{"compound": "low-density non-crystalline InGaZnO4 (mass density 4.75 g/cm³)", "system": "Zn atom (neighbours O at 1.92 and 1.94 Å; H at 1.53 Å; nearest metal Zn at 2.87 Å; 1.53 Å from the defect) at an O vacancy holding one H (charge -1; as H on metal; the missing O was bonded to 2 In and 1 Zn; nearest metals In at 1.4 Å, In at 2.4 Å, Zn at 2.6 Å, Ga at 3.1 Å and In at 3.7 Å)", "method": "r2SCAN ΔSCF", "remark": "not checked against measurements; a learned potential made the glass; metals trap two of the electrons, and in HSE06 such forms are almost never as stable as charge +1; without the cell's charged background, about 0.2 eV higher per unit of positive charge", "Zn 2p XPS binding energy shift vs. the mean over Zn atoms in the defect-free film [eV]": -0.75}